Ti4H5 [P-42m], neutral H vacancy (site 2 of 3), 36-atom cell, H-rich by GGA-PBE -> energy of formation 0.86 eV
WMoRu6 [Amm2], neutral Ru vacancy (site 1 of 4), under -4.5% of biaxial strain in the (11-20) plane, 32-atom cell, from the pure elements by PET-MAD-S 1.6 (machine-learned potential) -> energy of formation 1.97 eV
SnSi7Ge8 [I-4m2, #119], neutral H at an interstitial site, 32-atom cell, from the pure elements by r²SCAN -> energy of formation 1.59 eV
B20 cobalt monosilicide, neutral H at an interstitial site, 32-atom cell, Si-rich by PET-OMat-S (machine-learned potential) -> energy of formation 1.00 eV
YGa2 [P6/mmm], neutral Ga-on-Y antisite, 24-atom cell, Ga-rich by GGA-PBEsol (remark: doubtful: it includes the strain energy of another functional's geometry) -> energy of formation 1.47 eV
wurtzite cuprous hydride, neutral O at an interstitial site, 48-atom cell, Cu-rich by MACE-MPA-0 (machine-learned potential) -> energy of formation -0.56 eV
RuCoAl12 [Amm2], neutral Al vacancy (next to 9 Al and 2 Ru), 28-atom cell, from the pure elements by GGA-PBEsol (remark: doubtful: it includes the strain energy of another functional's geometry) -> energy of formation 1.19 eV
magnesium thioaluminate (MgAl2S4) [Pnma, #62], neutral vacancy on the Mg sublattice, 28-atom cell, from the pure elements by MACE-MPA-0 (machine-learned potential) -> energy of formation 4.80 eV